Calculated properties

dried non-crystalline SiO₂ with strained, surface-exposed Si and free OH at an areal density of 1.4 nm⁻², C atom (in C4F6; bonded to F and 2 C, and to Si of the surface) of reacted hexafluorobutadiene (inserted into a surface Si-O bond), adsorbed at a surface density of 0.69 × 10¹⁴ per cm² by r²SCAN on r²SCAN+rVV10 geometries (remark: one small patch, and a learned potential made the glass; the surface is metastable, as it has a lower form; other products may be lower) => Bader charge on C in the ground state 0.04 e, Bader charge on C in the core-hole state, including the charge of the hole -0.62 e, gain in QTAIM electron population of the adsorbate due to the core hole (exaggerates the charge transfer) 0.27
amorphous Al₂O₃ surface at a coverage of 7.2 OH per nm², C atom (bonded to 3 H and C; one of 3 alike) of intact adsorbed GaEt3, adsorbed at a surface density of 0.90 × 10¹⁴ per cm² by r²SCAN on r²SCAN+rVV10 geometries (remark: one small patch, and a learned potential made the glass; the surface is metastable, as it has a lower form) => Bader charge on C in the ground state -0.02 e, Bader charge on C in the core-hole state, including the charge of the hole -1.09 e, gain in QTAIM electron population of the adsorbate due to the core hole (exaggerates the charge transfer) 0.09, highest minus lowest initial-state C 1s core-level shift (CLS) among like atoms 0.14 eV
Ru(0001) with 1 ML of H in fcc sites, C atom (in C4H10AlO; bonded to 3 H and C; one of 2 alike) of reacted AlMe2(OiPr) (split into C4H10AlO (on Ru) and CH4 (with H from the slab, with no bond to the surface)), adsorbed at a surface density of 0.99 × 10¹⁴ per cm² by r²SCAN on r²SCAN+rVV10 geometries (remark: other products may be lower; the hole is probably overscreened in this small cell) => Bader charge on C in the core-hole state, including the charge of the hole -1.10 e, gain in QTAIM electron population of the adsorbate due to the core hole (exaggerates the charge transfer) 0.33
hydroxylated monoclinic HfO2(-111), with 2.3 terminal OH and 2.3 bridging OH per nm², C atom (bonded to N and 2 C; C-N 1.36 Å, C-C 1.40 to 1.41 Å) of intact adsorbed benzotriazole, coverage 0.76 per nm² by r²SCAN on r²SCAN+rVV10 geometries => Bader charge on C in the ground state 0.46 e, Bader charge on C in the core-hole state, including the charge of the hole -0.82 e, gain in QTAIM electron population of the adsorbate due to the core hole (exaggerates the charge transfer) 0.11
adsorbate-free Mo (110) facet, C atom (in CH3S; bonded to 3 H and S) of reacted MeSH (split into CH3S (on Mo) and H (on Mo)), adsorbed at a surface density of 0.89 × 10¹⁴ per cm² by r²SCAN on r²SCAN+rVV10 geometries (remark: other products may be lower) => Bader charge on C in the ground state -0.12 e, Bader charge on C in the core-hole state, including the charge of the hole -1.09 e, gain in QTAIM electron population of the adsorbate due to the core hole (exaggerates the charge transfer) 0.72
fluorine-passivated Si(100)-2×1 surface with a single F on every dimer atom, C atom (in C5H5N; bonded to H, N and C, and to Si of the surface) of reacted pyridine (inserted into a surface Si-Si bond), adsorbed at a surface density of 0.85 × 10¹⁴ per cm² by r²SCAN on r²SCAN+rVV10 geometries (remark: other products may be lower) => Bader charge on C in the ground state -0.23 e, Bader charge on C in the core-hole state, including the charge of the hole -1.02 e, gain in QTAIM electron population of the adsorbate due to the core hole (exaggerates the charge transfer) 0.41